DFT results

formula, space group, case, theory, remark, result
one Rh atom on free-standing monolayer 1H-MoS2 with two neighbouring empty S columns, -, -, HSE06+rVV10 on r2SCAN+rVV10 geometries, the same calculation in r2SCAN+rVV10 missed its lab check, "binding energy at the most stable site, relative to the free atom (positive = bound) 4.64 eV; relative energy of the permeation transition state (reference: isolated atom) -3.20 eV; most favourable site energy, adatom on the perfect sheet taken as zero -2.00 eV; transition-state energy for passing through the sheet, relative to an adatom on the pristine sheet -0.56 eV"
NH2⁺ + ZnCl + 2e⁻ fragmentation channel of gas-phase ZnCl(NH2) under electron impact, -, -, PBE0-D3(BJ)//ωB97X-D3(BJ), not checked against measurements, reaction threshold energy from thermochemistry at 0 K 14.46 eV
amorphous HfO2 with 6.7 OH groups/nm², -, "O atom (bonded to C, and to Hf of the surface) of intact adsorbed HCOOH, surface coverage 0.84 nm⁻²", PBEsol ΔSCF on r2SCAN+rVV10 geometries, "its lab check passed, but had no case like this; one small patch, and a learned potential made the glass; at best metastable, as a reacted form is lower; less sure, as electrons probably drifted into a level that the hole pulls down", oxygen 1s ionisation energy referred to the adsorbate-free surface's vacuum level after calibration against a single measured line 537.57 eV; O 1s CLS relative to the substrate component 3.06 eV
wurtzite gallium nitride, -, "zinc replacing gallium (Zn_Ga), most favourable atomic arrangement for each defect charge", DFT-r2SCAN, not checked against measurements, "P_min (q = 0), lowest principal value of the elastic dipole tensor Pij (P > 0 for expansion) -2.3 eV; intermediate eigenvalue of the elastic dipole tensor in charge state 0 (positive for lattice expansion) 3.2 eV; largest principal value of the elastic dipole tensor in charge state 0 (positive for lattice expansion) 3.6 eV"
"TiN (100), bare", -, "reaction [C4H4N]* + Ru(tmm)(CO)3 → [C4H4N]Ru(tmm)(CO)2* + CO (Ru(tmm)(CO)3 = tricarbonyl(trimethylenemethane)ruthenium) at a full inhibitor layer of pyrrole (bound by pyrrole → C4H4N* + ½ H2; 3.9 per nm²), less one molecule per cell,, slab cell with a surface area of 1.78 nm²", r2SCAN+rVV10, an unconfirmed saddle, Bader partial charge on the reacting N atom in the transition-state structure -1.29 e; Bader partial charge on the reacting Ru atom in the transition-state structure 0.82 e; Bader partial charge on the reacting C atom in the transition-state structure 0.75 e
zinc-blende Si0.5Ge0.5, "F-43m, No. 216", "interstitial germanium (Ge_i), 0 charge state in the ordered alloy", DFT-r2SCAN, "such values missed their lab check; metastable, as the same atoms form a lower defect; one k-point can split like atoms by about 0.3 eV; the frozen core may make Si's shifts 10 to 20% too large", "initial-state Si 2p core-level binding energy shift relative to the pristine crystal for an atom 1.3 Å from the defect center -0.06 eV; initial-state Si 2p core-level binding energy shift relative to the pristine crystal, averaged over 2 atoms at 3.6 Å from the defect center (lower value of 2 inequivalent site types at that distance) 0.16 eV; Si 2p BE(defective) − BE(pristine), initial state only, 2-atom mean for the higher-valued of 2 kinds of site at 3.6 Å from the defect centre 0.21 eV; average change in silicon 2p binding energy from its perfect-crystal value for 2 atoms 4.1 Å from the defect center (initial-state approximation) -0.08 eV"
alpha-quartz silica, "P3221, No. 154", "sulfur replacing oxygen next to nitrogen replacing oxygen (S_O–N_O), charge +1, C1 symmetry, local vibrational mode: the only one, in a phonon gap", HSE06 at r2SCAN's lattice, "its lab check passed, but had no case like this", harmonic vibrational wavenumber 955 cm⁻¹
"tetragonal (P42/nmc) ZrO2 with Sr on 6.25% of the cation sites and compensating vacancies on 3.12% of the O sites, with the dopants filling adjacent cation planes in turn, normal to the polar phase's b axis", -, "stress-free, Zr30Sr2O62 cell", HSE06 on r2SCAN+rVV10 geometries, not checked against measurements, calculated band gap (counting any defect levels) 5.3 eV
amorphous Al2O3 with 7.2 OH/nm², -, "reaction Mo(MeCp)(CO)2(NO) → Mo(MeCp)(CO)(NO)* + CO (Mo(MeCp)(CO)2(NO) = dicarbonyl(methylcyclopentadienyl)(nitrosyl)molybdenum) at a full inhibitor layer of (dimethylamino)trimethylsilane (bound by SiMe3(NMe2) + H* → SiC3H9* + C2H7N; 2.7 per nm²), less one molecule per cell,, A = 1.11 nm², P = 10 Pa", transition-state theory on rev-vdW-DF2//r2SCAN+rVV10, "not checked against measurements; from a constrained structure, not a true saddle; one patch of a glass that a learned potential made; the slab has a lower form; the true top may be higher; with estimated vibrations", "Arrhenius Ea of the reaction from the adsorbed state at 250 °C 0.85 eV; log10[k(250 °C)/s⁻¹] for the adsorbed precursor state reacting 4.9; lg(k_rev/s⁻¹), T = 250 °C 6.6; log10 of the probability of reaction per gas-surface collision at 250 °C -8.7"
CHCHCHCCHO(ads) → CHCHCHCCO(ads) + H(ads) on the Cu(111) surface, -, -, RPBE//rev-vdW-DF2, not checked against measurements, ΔrE for separately adsorbed species 0.48 eV
HF-induced aluminum–oxygen bond cleavage in [Al(OH)3–OSi(OH)3]⁻ (a molecular model of aluminum silicate) in aqueous medium, -, "3 additional explicit waters, etchant concentration 1 mol/L, via initial coordination of the entering group to the metal", ωB97M-V/C-PCM//B3LYP-D4, "this method missed its lab check; in ωB97M-V/SMD it lies below a neighboring minimum, so is no barrier from that side; includes the metal's uptake of water; the metal may hold too few waters; forms with a further bridge, which can be much lower, were left out", free energy at 25 °C of the third activated complex (cleavage of the Al-O bond) with the separated reactants taken as zero -7.0 kJ/mol
amorphous InGaZnO4, -, "Zn atom (neighbours O at 1.91, 1.99, 2.04 and 2.13 Å; nearest metal Ga at 2.91 Å; 2.12 Å from the defect) at an O vacancy (charge +2; the missing O was bonded to 2 In and 2 Zn; nearest metals Zn at 2.1 Å, In at 2.3 Å, In at 2.4 Å, Zn at 2.6 Å and Ga at 3.2 Å)", LAK ΔSCF on r2SCAN geometries, "not checked against measurements; a learned potential made the glass; without the cell's charged background, about 0.2 eV higher per unit of positive charge", ΔBE(Zn 2p) relative to the Zn mean in the defect-free film 0.61 eV
the reaction Ni(CO)4* → Ni(CO)3* + CO* on Al/Ni-terminated NiAl(110) precovered with 3.2 CH3 per nm², -, 0.94 nm² cell, RPBE//rev-vdW-DF2, it binds differently on the clean surface, "change in transition-state energy from the clean surface, with both energies relative to the gas -1.09 eV"
CH2CHO/W(110), -, -, rev-vdW-DF2, -, adsorbate net charge from Bader charge analysis -1.10 e; adsorption-induced work function shift Δφ for a surface area of 1.14 nm² per adsorbate -0.39 eV; top harmonic vibrational frequency of the adsorbed species 3047 cm⁻¹
wet-etch step in which HF in water breaks the Ge-Si bond of the SiGe cluster model Ge(OH)2F-SiH3, -, "with 3 extra explicit water molecules and 1 M etchant, via an associative route", ωB97M-V/C-PCM//B3LYP-D4, this method missed its lab check; ωB97M-V's barriers for Ge and SiGe are far above those from measured etch rates, "overall free-energy barrier ΔG‡ (25 °C, largest climb from the reactants or any earlier minimum) 193.1 kJ/mol; log10 of the reaction rate per bond in 1/s from the Eyring equation at 25 °C with 1 M etchant -21.0"
wurtzite GaN with B on 8.33% of the cation sites, -, "stress-free, one quasi-random Ga44B4N48 cell, single domain", DFT-PBEsol, not checked against measurements, elastic constant C11 364 GPa; elastic constant C12 132 GPa; elastic constant C13 97 GPa; elastic constant C33 397 GPa; elastic constant C44 98 GPa